First-principles data

compound; symmetry; functional; CBM effective mass [m0]
Cl12FeRb4Sb; P4/mmm; r²SCAN+U+rVV10; 1.30
Ba3O6Y2; Pbam; r2SCAN meta-GGA; 0.82